Calculated properties

| Compound | Symmetry | Case | Functional | Remark | Result |
|---|---|---|---|---|---|
| gaseous HBr⁺ | - | doublet, cation of: hydrogen bromide | ωB97X-D3(BJ) | - | r(Br-H) 1.450 angstrom |
| amorphous In-Ga-Zn oxide (In:Ga:Zn = 1:3:6) | - | Zn atom (neighbours O at 1.87, 1.96 and 1.98 Å; H at 1.77 Å; nearest metal Zn at 2.91 Å; 1.72 Å from the defect) at an O vacancy holding one H (charge +1; as H on metal; the missing O was bonded to 1 Ga and 3 Zn; nearest metals Zn at 1.7 Å, Zn at 1.9 Å, Zn at 2.2 Å, Ga at 2.9 Å and Zn at 2.9 Å) | HSE06 ΔSCF on r2SCAN geometries | not checked against measurements; a learned potential made the glass; without the cell's charged background, about 0.2 eV higher per unit of positive charge | Zn 2p BE shift vs. mean Zn BE of the defect-free film 0.14 eV |
| bare, distorted (100) surface of cubic TaN | - | surface Ta atom (bonded to 5 N, and to O of the adsorbate; 0.6 Å below the adsorbate-free surface's top heavy atom) beside intact adsorbed H2O2, at a coverage of 0.65/nm² | RPBE ΔSCF on r2SCAN+rVV10 geometries | its lab check passed, but had no case like this; the thin slab distorts; the surface is metastable, as it has a lower form; the slab is probably too thin, so it may be 0.4 eV off; at best metastable, as a reacted form is lower | Ta 4f7/2 binding energy shift relative to the substrate peak -0.17 eV |
| gaseous Ti(OiPr)3 | - | name: triisopropoxotitanium | binary-encounter-Bethe (BEB) theory on Hartree-Fock orbitals with an ωB97M-V threshold | not checked against measurements; Hartree-Fock's electronic state may differ from DFT's | maximum total electron ionization cross section σ_max 31.1 Å²; peak position of the electron-impact ionization cross section 82 eV |
| CH3NCCH2 adsorbed on Si-terminated MnP-type RhSi(011) (axes b < a < c) | - | - | rev-vdW-DF2 | this method missed its lab check | adsorption energy E_ads (negative = bound) -2.26 eV; reaction energy to form it from the gases CH₄, NH₃ and H₂ 2.85 eV |
| CH3CH2CHC adsorbed on Si-terminated ZrSi2(021) (axes c < a < b) | - | - | r2SCAN+rVV10//rev-vdW-DF2 | the same calculation in rev-vdW-DF2 missed its lab check | ΔEf [CH₄(g)/H₂(g) reference] 3.64 eV |
| Mo(NMe2)4 adsorbed on Ru(0001), with a quarter layer of O in hcp hollows (2×2) | - | coverage 0.99 per nm², intact | r2SCAN+rVV10 | partly dissociated, with a bond stretched by over 18% | q_ads (Bader, net) 0.41 e; ΔΦ_ads -1.99 eV |
| amorphous Al₂O₃ with an amorphous ZrO₂ overlayer | - | mean line of the regular Al atoms inside the amorphous Al2O3 in a stack | PBEsol on HSE06 geometries | one small model of the interface; the frozen core made Al's shifts 12% off in test molecules | standard deviation of per-atom Al 2p shifts in the initial-state approximation 0.24 eV |
| pre-reaction complex of the gas-phase protolysis SnCl₂ + N₂H₄ → Sn(NH₂NH)Cl + HCl | - | 2S+1 = 1 | r2SCAN-D4//ωB97X-D3(BJ) | not checked against measurements | H_rel (298 K, separated reactants as zero) -105.7 kJ/mol |
| monoclinic hafnium dioxide | P2₁/c, monoclinic | point defect Cr_{Hf}, +1 charge state, S = 1/2, symmetry close to C1 | DD-PBE0 on HSE06 geometries | - | total chromium spin population 1.19 electrons; total hafnium spin population 0.02 electrons; total oxygen spin population -0.20 electrons |
| gas-phase dissociative electron attachment e⁻ + Al(iPr)Cl2 → AlCl2⁻ + iPr | - | - | CCSD(T)//ωB97X-D3(BJ) | not checked against measurements | thermodynamic energy threshold E_thr at 0 K 0.82 eV |
| V_O + 1H defect complex in a-InGaZnO₄ (3 K/ps quench) | - | at EF = E_CBM, against ½O₂ and ½H₂ | HISS | a learned potential made the glass; not checked against measurements; some of its traps are shallow in r2SCAN, and may ionise in a larger cell | σ(E_f) over sites, q = -1 0.56 eV |
| Si(CH₃)₃(OC(CH₃)(CHC(CH₃)(O))) on Ir(111) | - | - | optB88-vdW//rev-vdW-DF2 | the same calculation in rev-vdW-DF2 missed its lab check | adsorption energy E_ads (negative = bound) -2.25 eV; ΔE_form (ref. CH₄(g), H₂O(g), SiH₄(g), H₂(g)) 3.28 eV |
| second intermediate in the aqueous cleavage of the Si-N bond of Si(NH2)3-NHSi(OH)3 (a cluster model of silicon nitride) by water | - | 3 further explicit waters, in pure water, associative path; at this point: adduct | B3LYP-D4/C-PCM | - | d(Si–N) for the bond to the leaving group 2.012 angstrom; internuclear separation R(Si–O) of the new bond 1.669 angstrom; angle between the newly formed bond and the leaving-group bond 92 degrees |
| gas-phase dissociation TiF4(OMe2)⁻ → TiF3(OMe2)⁻ (as loosely held pieces) + F | - | - | ωB97M-V//ωB97X-D3(BJ) | not checked against measurements; a ground state's spin is unsure | dissociation energy at 0 K 6.29 eV |
| PdGa₅ | I4/mcm, tetragonal | crystal structure from r2SCAN | r2SCAN + Boltzmann transport with a constant mean free path | this method missed its lab check; the bands' parts of the mean Hall coefficient nearly cancel, so unequal scattering could change even its sign; so anisotropic that a polycrystal's value can lie far from the mean | nH(295 K) from the magnitude of the mean Hall coefficient 2.58 ×10²² cm⁻³; Hall mobility μH at 295 K per nanometer of mean free path 1.29 cm2/V·s |
| pristine Ag(111) | - | ordered monolayer of the thiol C11H24S (R-SH → RS* + ½ H2, R = undecyl), coverage 5.56 molecules nm⁻², 2 per surface cell | optB88-vdW on rev-vdW-DF2 geometries | not checked against measurements; noisy by about 0.05 eV | WF of the uncoated surface 4.79 eV |
| Mg/Sn co-substituted AlN in the layered hexagonal phase, kept flat, with cation-site fractions of 4.17% and 4.17%, respectively | - | 0 GPa, Al₄₄Mg₂Sn₂N₄₈ quasirandom supercell, single configuration | DFT (PBEsol) | the same calculation in HSE06 missed its lab check | theoretical band gap (counting any defect levels) 2.63 eV |
| aqueous cleavage of the Si-H bond of SiH(SiH3)2-H (a cluster model of silicon) by OH⁻ with N(CH3)4⁺ | - | microsolvated by 3 additional H2O, c(preassociated etchant) = 1 mol/L, associative path | PBE0-D3(BJ)/SMD//B3LYP-D4 | this method missed its lab check | relative Gibbs energy of the pre-reactive complex (25 °C, separated reactants as zero) 22.7 kJ/mol; relative Gibbs energy of TS1 (Si-O formation, 25 °C, separated reactants taken as zero) 50.8 kJ/mol; G_rel of the 1st intermediate (adduct, T = 25 °C, referenced to separated reactants) 33.4 kJ/mol; ΔG(separated reactants → Int2) at 25 °C, with the bond cleaved and a new substituent on the central atom 48.4 kJ/mol; G(product complex) − G(separated reactants) at 25 °C -45.5 kJ/mol |
| clean Si-Co-Si trilayer-terminated CoSi₂(111) | - | C atom (bonded to 3 H and C; one of 4 alike) of intact adsorbed Si(OEt)4, at a coverage of 0.91/nm² | r2SCAN ΔSCF on r2SCAN+rVV10 geometries | not checked against measurements | initial-state part of the C 1s shift (relative to C bonded to 3 H and C in gaseous Si(OEt)4, after adding the adsorbate-free surface's work function) 1.84 eV |
| zirconium oxide | Pca2₁, orthorhombic | point defect Fᵢ | DFT (r2SCAN) | the guest may have taken a host atom's site; this charge state isn't settled | nearest-neighbour distance dNN of F (neighbour: Zr), charge +2 2.18 angstrom |
| CH₃CH₂CH₃ on Al/Rh-terminated RhAl(110) | - | - | rev-vdW-DF2 | - | ΔE_ZPE upon adsorption -0.02 eV; total net Bader charge summed over the adsorbate atoms -0.01 e; adsorbate-induced work function change, one adsorbate per 1.01 nm² -0.38 eV; harmonic ν_max of the adsorbate 2995 1/cm |
| amorphous indium gallium zinc oxide with an atomic ratio of In:Ga:Zn = 3:1:1 | - | In atom (bonded to 6 O; 3.44 Å from the defect) at interstitial H (charge -1; as H on metal; nearest metals In at 1.8 Å, Ga at 1.8 Å, In at 3.1 Å, Ga at 3.1 Å and In at 3.4 Å) | DFT (r2SCAN) | not checked against measurements; a learned potential made the glass; usually not the lowest form at this charge; without the cell's charged background, about 0.2 eV higher per unit of positive charge; with the core hole its sign may differ | In 1s XPS binding energy shift (initial-state approximation) referenced to the mean of all In sites in the defect-free film -0.29 eV; initial-state In 1s core-level binding energy shift relative to the same atom in the defect-free structure -0.03 eV |
| amorphous InGaZnO₄ with an amorphous SiO₂ overlayer | - | Zn atom (bonded to 4 O at 1.86 to 2.17 Å; 4.3 Å from the defect's centre; 1.3 Å into the amorphous InGaZnO4 from the interface) at an O vacancy with added H (charge +3; 1.2 Å into the amorphous InGaZnO4 from the interface) in a stack | PBEsol ΔSCF on HSE06 geometries | atoms' shifts narrowly missed their lab check; one small model of the interface; includes a wider rearrangement of the stack; atoms move off their sites; the passivant doesn't stay bonded at the defect | Zn 2p BE shift vs. the same atom without the defect 1.03 eV; Zn 2p binding-energy shift excluding final-state screening, vs. the same atom with no defect 1.16 eV; core-hole screening contribution to the Zn 2p shift with respect to the same atom in the absence of the defect -0.13 eV |